Calculations on cubic perovskite RbZnF₃ (Pm-3m, No. 221) with PW91 (remark: doubtful) yield a hole eff. mass (directional harmonic avg.) of 1.239 m_0. Calculations on LiAgTaNbO6 (R3) (+2% uniaxial strain along [1-100]) with PW91 (remark: doubtful) yield a hole eff. mass (directional harmonic avg.) of 1.805 m_0. With r2SCAN, we obtain for a 2D sheet of CdI₂ (remark: doubtful) a hole eff. mass (directional harmonic avg.) of 0.650 m_0. Calculations on ZrTiO₄ (P2₁/m, No. 11) with PBEsol yield a hole eff. mass (directional harmonic avg.) of 1.980 m_0. Calculations on Pb₂SnSe₂Te (I4mm, No. 107) with GLLB-SC yield a hole eff. mass (directional harmonic avg.) of 0.173 m_0. With PBE, we obtain for Al₅GaAs₄Sb₂ (P1, No. 1) (under biaxial strain of +1% in the (100) plane) (remark: doubtful) a hole eff. mass (directional harmonic avg.) of 0.161 m_0. Calculations on SnWO₅ (Cc, No. 9) (uniaxially strained by -3% along [010]) with r2SCAN (remark: doubtful) yield a hole eff. mass (directional harmonic avg.) of 7.173 m_0. Calculations on In₂O₃ (P-3m1, No. 164) with r2SCAN (remark: doubtful) yield a hole eff. mass (directional harmonic avg.) of 1.406 m_0. With PBE, we obtain for GaAl₃N₄ (P-43m, No. 215) (+5.4% shear, axes [001] and [110]) a hole eff. mass (directional harmonic avg.) of 0.668 m_0. Calculations on Al₂NP (P-6m2, No. 187) with r²SCAN+D4 yield a hole eff. mass (directional harmonic avg.) of 1.204 m_0. Calculations on Ba3ZrTi2O9 (Amm2) (+3% biaxial strain in the (100) plane, other dimensions held) with WC yield a hole eff. mass (directional harmonic avg.) of 1.473 m_0. With PBEsol, we obtain for CsKGe₂Br₆ (Pm, No. 6) (uniaxially strained by -3% along [100]) (remark: doubtful) a hole eff. mass (directional harmonic avg.) of 1.609 m_0. With r2SCAN, we obtain for Li₂CuW₂O₈ (P-1, No. 2) (remark: doubtful) a hole eff. mass (directional harmonic avg.) of 1.906 m_0. Calculations on LaScO₃ (P3m1, No. 156) with r2SCAN yield a hole eff. mass (directional harmonic avg.) of 1.984 m_0. With r2SCAN, we obtain for Si2GeO6 (C222) (-1% biaxial strain in the (010) plane) (remark: doubtful) a hole eff. mass (directional harmonic avg.) of 2.861 m_0. Calculations on TiRuTe (F-43m, No. 216) (under biaxial strain of +4.5% in the (111) plane) with PBE yield a hole eff. mass (directional harmonic avg.) of 0.726 m_0, a strain energy of 46.65 meV atom⁻¹ and an average in-plane stress (σxx + σyy)/2 (tensile > 0) of 8.089 GPa. With LDA, we obtain for In4Ga4SSe7 (P3m1) (at 4 GPa) a hole eff. mass (directional harmonic avg.) of 0.161 m_0. With optB88-vdW, we obtain for a 2D sheet of SnSSe (uniaxial strain of +2.4% parallel to the shortest primitive vector) a hole eff. mass (directional harmonic avg.) of 0.389 m_0, a strain energy of 4.191 meV atom⁻¹ and a uniaxial stress as force per unit width (positive for tension) of 1.286 N/m. With PBE, we obtain for Ge₂HfN₄ (Pm, No. 6) (remark: doubtful) a hole eff. mass (directional harmonic avg.) of 1.859 m_0. With PBE, we obtain for Sn₂ZrGeO₈ (Pmm2, No. 25) (remark: doubtful) a hole eff. mass (directional harmonic avg.) of 1.805 m_0. With vdW-DF-cx, we obtain for GeSiO₄ (C2, No. 5) (remark: doubtful) a hole eff. mass (directional harmonic avg.) of 3.323 m_0. With r²SCAN+D3(BJ), we obtain for CaCO3 (Pnma) (+0.8% biaxial strain in the (001) plane) (remark: doubtful) a hole eff. mass (directional harmonic avg.) of 2.801 m_0. Calculations on PbGe₃Si₂N₈ (Pm, No. 6) with PW91 (remark: doubtful) yield a hole eff. mass (directional harmonic avg.) of 3.364 m_0. Calculations on YSc₂In₂N₅ (P1, No. 1) with LDA yield a hole eff. mass (directional harmonic avg.) of 0.817 m_0. Calculations on Ge₂Sc₂STe₄ (Cm, No. 8) with PW91 (remark: doubtful) yield a hole eff. mass (directional harmonic avg.) of 0.390 m_0. With r2SCAN, we obtain for Ta₃VO₁₀ (Amm2, No. 38) (+3% shear, axes [001] and [100]) (remark: doubtful) a hole eff. mass (directional harmonic avg.) of 4.395 m_0. With PBEsol, we obtain for TaNb2VO10 (Pm) (at 8 GPa) a hole eff. mass (directional harmonic avg.) of 2.331 m_0. With PBE, we obtain for Ba₂ScTaS₆ (R-3, No. 148) (remark: doubtful) a hole eff. mass (directional harmonic avg.) of 0.339 m_0. With PBE, we obtain for Zn₇Se₂Te₅ (R3m, No. 160) (-2.4% (0001) biaxial strain, out-of-plane dimension fixed) a hole eff. mass (directional harmonic avg.) of 0.221 m_0, a strain energy of 12.47 meV atom⁻¹ and an average in-plane stress (σxx + σyy)/2 (tensile > 0) of -3.027 GPa. With PBE, we obtain for CdZnS₂ (R3m, No. 160) (uniaxially strained by -2.4% along [0001]) a hole eff. mass (directional harmonic avg.) of 0.345 m_0. In experiments on unstrained TiO2 (anatase, I41/amd), the hole mass is 0.8 m_e (298 K). With PBE, we obtain for TiO₂ (P3₁21, No. 152) (keeping the SnO₂ lattice) (remark: doubtful) a hole eff. mass (directional harmonic avg.) of 2.180 m_0. Calculations on CdZn₅S₆ (R3m, No. 160) (uniaxially strained by +1% along [0001]) with PBEsol yield a hole eff. mass (directional harmonic avg.) of 0.544 m_0, a strain energy of 0.636 meV atom⁻¹ and an applied uniaxial stress (σ > 0 for tension) of 1.144 GPa.